DFT results

r2SCAN meta-GGA run on PtRh4Sr2B4 (space group Fmmm) finished: hyperbolic bandwidth = 0.00 eV, mean imaginary dielectric constant ε₂ due to interband transitions at wavelengths of 800 to 2500 nm = 26
r2SCAN+rVV10 run on CdAgRb2Cl5 (space group Cmc2_1) finished: me* along a = 0.40 m_0, electron effective mass along b = 0.46 m_0, c-axis electron effective mass = 0.51 m_0
r2SCAN meta-GGA run on CaHf15O31 (space group P1) finished: number of electrons in occupied 5d states per Hf atom = 1.7, band center ε_5d − E_VBM of occupied Hf states = -3.35 eV, number of electrons in occupied 2p states per O atom = 5.0, band center ε_2p − E_VBM of occupied O states = -2.35 eV
r2SCAN meta-GGA run on CuPtSi (space group Pnma) finished: maximum ρλ over the transport axes = 21.1 ×10⁻¹⁶ Ω m²
r2SCAN+rVV10 shifted to the HSE06 gap run on Ca(OH)Cl (space group P3m1) finished: direct optical absorption onset E_onset at 1 μm⁻¹ = 6.77 eV, computed absorption onset relative to the band gap = 0.02 eV, direct optical absorption onset E_onset at 10 μm⁻¹ = 7.68 eV, direct-transition absorption coefficient α(589 nm) = 0.00 per μm, ideal solar cell efficiency for a 0.5 μm thick absorber with direct absorption only = 0.0 %
HSE06 hybrid DFT run on MnTa2F12 (space group P-1) finished: computed minimum direct band gap = 5.53 eV, computed E_gap with SO coupling = 5.37 eV
r2SCAN meta-GGA run on Au5Ag6Pd (space group Immm) finished: formation enthalpy = -0.10 eV atom⁻¹
r2SCAN meta-GGA run on SrIn2Al2 (space group I4/mmm) finished: maximum ρλ over the transport axes = 58.2 ×10⁻¹⁶ Ω m²
r2SCAN meta-GGA run on CoPdAl2 (space group P4/mmm) finished: number of electrons in occupied 3d states per Co atom = 8.0, Co 3d-band center vs. EF (occupied states) = -2.07 eV, number of electrons in occupied 4d states per Pd atom = 9.3, Pd 4d-band center vs. EF (occupied states) = -4.22 eV, number of electrons in occupied 3p states per Al atom = 2.3, Al 3p-band center vs. EF (occupied states) = -4.37 eV
r2SCAN meta-GGA run on ordered Li3Mg1.5Zn0.5 (space group P2_1/m) finished: unscreened Drude plasma frequency ħω_p = 5.59 eV, minimum principal-axis bare plasma energy ħω_p,min = 5.16 eV, lowest volume plasmon energy Ep = 9.98 eV, plasmonic FOM (−Re ε/Im ε) at 633 nm = 0.94, solar absorptance αs (opaque) = 19 %, visible light transmission (VLT) through a 10 nm film = 33 %
r2SCAN+rVV10 shifted to the HSE06 gap run on C13H10ClNO (space group P-1) finished: long-wavelength index of refraction = 1.85, optical permittivity ε_opt = 3.44, n(589 nm) = 1.92, long-wavelength birefringence = 0.472, optical anisotropy Δn (589 nm) = 0.554, Abbe number Vd = 17
HSE06 hybrid DFT run on Ta2MnO6 (space group Pbcn) finished: magnitude of the largest Mn magnetic moment within atomic spheres = 4.25 μB
r2SCAN meta-GGA run on Zn3Cu4Ir (space group Immm) finished: abs. cross section per particle volume (small sphere in water, 400–700 nm) = 20 μm²/μm³, abs. cross section per particle volume (small sphere in water, 700–1350 nm) = 4.6 μm²/μm³
r2SCAN meta-GGA run on Co3Mg2As (space group R-3m) (remark: metallic, and in good metals electrons carry most of the heat) finished: Pugh ratio (K/G) = 1.61, longitudinal sound velocity = 5.97 km s⁻¹, transverse sound velocity = 3.47 km s⁻¹, average elastic wave velocity vm = 3.85 km s⁻¹, Debye characteristic temperature = 481 K, amorphous limit of the lattice thermal conductivity = 1.3 W m⁻¹ K⁻¹
r2SCAN meta-GGA run on Tc2Rb5O6 (space group C2/c) finished: energy above hull (E_hull) = 0.0 meV per atom, cohesive energy (E_coh) = 4.17 eV atom⁻¹, mass per unit volume = 4.33 g cm⁻³
r2SCAN+rVV10 run on TlSbTe2 (space group R-3m), 121Sb Mössbauer spectrum finished: isomeric shift of Sb referred to InSb = -6.72 mm/s, Mössbauer quadrupole coupling of antimony = 0.39 mm/s, principal EFG component Vzz at the Sb site = -0.89 ×10²¹ V/m², EFG asymmetry parameter η at the Sb site = 0.00